Task: estimate the PET-MAD-S 1.6+D3(BJ) (machine-learned potential) result for ordered Ga$_{0.5}$Al$_{0.5}$N (R$\bar{3}$m).
Answer: enthalpy of formation -0.91 eV atom⁻¹